Calculated properties

Task: estimate the ωB97X-D3(BJ) result for the gas-phase reaction WF6 + Si(OH)(NH2)3 → W(OSi(NH2)3)F5 + HF (second reactant: a molecular model of a silanol on nitride; surface modeled: silicon nitride).
Answer: ΔS_rxn at 298 K and 1 bar -21.1 J/(mol K) and zero-point energy difference (products minus reactants) -5.7 kJ/mol

Q: What does r²SCAN+rVV10 give for a shorted capacitor of polar (Pca21) HfO2 (001) between Pd(111) electrodes (8 cation planes thick, fcc Pd strained to fit the film, abrupt single-domain model, polarization counted from cubic fluorite, at the interface that the polarization points toward) (remark: not checked against measurements; the electrode is strained by up to 5.3%; an electrode reconstructed)?
A: The areal density of O(film)–Pd(electrode) contacts is 7.6 per nm², the shortest contact distance between film O and electrode Pd atoms is 2.23 Å, the mean contact distance between the film's oxygen and the electrode's palladium atoms is 2.25 Å, the areal density of Hf(film)–Pd(electrode) contacts is 30.6 per nm², the shortest contact distance between film Hf and electrode Pd atoms is 2.77 Å and the mean contact distance between the film's hafnium and the electrode's palladium atoms is 3.06 Å.

Task: estimate the HSE06 result for a N vacancy defect paired with substitutional F on the O site (VN–FO) in sinoite (disilicon dinitride oxide) (in its lowest form at each charge) (remark: the supercell may bias an open shell's anisotropy; not checked against measurements).
Answer: ∂E^f/∂ε_biax, (001) plane, tensile ε > 0, q = -1, EF = VBM -4 meV/% and first derivative of the defect formation energy with respect to tensile strain, [100] uniaxial stress, q = -1, Fermi level pinned at the top of the valence band 40 meV/%

Q: What does r2SCAN give for a Ga atom (bonded to 5 O; 2.95 Å from the defect) at interstitial H (charge +1; as a hydroxyl; nearest metals Ga at 2.4 Å, In at 2.5 Å, Ga at 2.5 Å, Zn at 2.6 Å and Ga at 2.9 Å) in non-crystalline In–Ga–Zn oxide with [In]:[Ga]:[Zn] = 2:2:1 (remark: not checked against measurements; a learned potential made the glass; without the cell's charged background, about 0.2 eV higher per unit of positive charge; with the core hole its sign may differ)?
A: The initial-state Ga 1s binding energy relative to the average for gallium in the defect-free film is 0.01 eV and the initial-state Ga 1s core-level binding energy shift relative to the same atom in the defect-free structure is 0.16 eV.